amorphous SiO2 film surface with an areal OH density of 4.1/nm², reaction O-H* + HfCp2Cl2 → O-Hf(C5H5)Cl2* + CpH (HfCp2Cl2 = dichlorobis(cyclopentadienyl)hafnium) at a full inhibitor layer of acetic acid (bound by AcOH + OH* → C2H3O2* + H2O; 3.4 per nm²), simulation cell cross-section 1.45 nm² by ωB97M-V//r²SCAN+rVV10 (remark: not checked against measurements; one patch of a glass that a learned potential made; the slab has a lower form) → reaction energy from the separated reactants to the separated products -0.37 eV
CHNH dissociation into CH and NH on the Ni-terminated (100) surface of δ-Ni2Si (lattice axes b < a < c) by harmonic transition-state theory on r²SCAN+rVV10//rev-vdW-DF2 (remark: the same calculation in rev-vdW-DF2 missed its lab check on barriers) → log10 of the forward rate constant in s⁻¹ at 200 °C -0.8, log10 of the forward rate constant in s⁻¹ at 300 °C 1.6, log10 of the forward rate constant in s⁻¹ at 400 °C 3.4, log10 of the reverse reaction rate per site in s⁻¹ at unit coverages and 300 °C 4.8
gas-phase reaction BH2(OiPr) → BH3 + Me2CO by ωB97M-V//PBE0-D3(BJ) (remark: not checked against measurements; the saddle lies below the separated products) → HTS − H_reactants at 298 K, single step 182.5 kJ mol⁻¹, one-step activation free energy at 298 K and 1 bar 178 kJ mol⁻¹, one-step activation free energy at 500 K and 1 bar 174 kJ mol⁻¹, one-step activation free energy at 700 K and 1 bar 171 kJ mol⁻¹
Mo(110) with a terrace F coverage of 0.9 nm⁻², etch step *Mo + *F → MoF(g) (the Mo is an adatom, and takes F from the terrace), 1.12 nm^2 surface supercell by r²SCAN+rVV10 (remark: not checked against measurements; the open-shell product is less sure) → net reaction energy after product desorption 5.04 eV, energy of the desorbed gaseous product relative to its adsorbed state 4.85 eV, desorption energy of the gaseous product from its lowest adsorbed form found 5.16 eV
a-Ga2O3, Ga atom (neighbours O at 1.86, 1.88, 2.04 and 2.16 Å; H at 1.64 Å; nearest metal Ga at 3.08 Å; 1.64 Å from the defect) at an O vacancy holding two H (charge +2; as one H on metal and a hydroxyl; the missing O was bonded to 3 Ga; nearest metals Ga at 1.8 Å, Ga at 1.8 Å, Ga at 2.6 Å, Ga at 3.1 Å and Ga at 3.5 Å) by HSE06 on r²SCAN geometries (remark: such values missed their lab check; a learned potential made the glass) → C_Q(⁷¹Ga) 15.0 MHz, asymmetry parameter η of the electric field gradient tensor 0.81
dmap adsorbed on Ni/Si-terminated NiSi(111), dmap: 1-dimethylamino-2-propoxide by RPBE//rev-vdW-DF2 (remark: the same calculation in rev-vdW-DF2 missed its lab check) → E_f (vs. CH4(g), H2O(g), NH3(g), H2(g)) 4.93 eV
fluorinated (-111)-oriented slab of monoclinic HfO2 with 18.3 × 10¹⁴ fluorine atoms per cm², reaction Hf(NMe2)3* + F* → Hf vacancy + HfF(NMe2)3(g) at a top Hf atom (originally bonded to already come out onto the surface, 6.3 Å from its site, and has 6 F), with surface reconstruction, 1.31 nm² surface cell by HSE06-D3(BJ)//r²SCAN+rVV10 (remark: not checked against measurements; the surface has many rebuilt forms, and lower ones may exist; the surface is metastable, as it has a lower form) → desorption energy of the volatile etch product 3.01 eV
free-standing HfO2 slab (parent phase: monoclinic P21/c, orientation: (100), cation layers: 6), H2O coverage of 1 per 27 Å² on each side by r²SCAN+rVV10 (remark: not checked against measurements; sensitive to the arrangement of H; the k-mesh can miss a band edge) → ionization energy averaged over both surfaces 6.96 eV, EA (average of both surfaces) 2.28 eV, computed band-gap energy (counting any surface states) 4.7 eV
wurtzite Al0.67Sc0.33N with Ga on 8.33% of the cation sites, (0001) film at -2% biaxial strain, one quasi-random Al28Sc16Ga4N48 cell by PBEsol (remark: the same calculation in r2SCAN+rVV10 missed its lab check) → piezoelectric coupling coefficient kt^2 10.7 %
diamond cubic Si in Fd-3m, N on Si's site next to Zn on Si's site, charge 0, spin 1/2, about Cs symmetry, nucleus: Si with 3 Si at 2.33 to 2.36 Å and 1 Zn at 2.39 Å, 3.87 Å from the atom with the most spin by DD-PBE0 on HSE06 geometries → ∫(ρ↑ − ρ↓) dV over the atom's Voronoi cell 0.008 electrons
originally bare MgO(100) in which 0.7 O per nm² were replaced by 2 F apiece, 1.41 nm^2 surface supercell by HSE06//r²SCAN+rVV10 → shift of the vacuum level from the unmodified surface, relative to the potential deep in the slab 0.43 eV
gas-phase dissociative ionization e⁻ + Zr(NHMe)4 → Zr(NHMe)3⁺ + NHMe + 2 e⁻ by r²SCAN-D4//ωB97X-D3(BJ) (remark: not checked against measurements) → 0 K thermochemical limit for the reaction 9.02 eV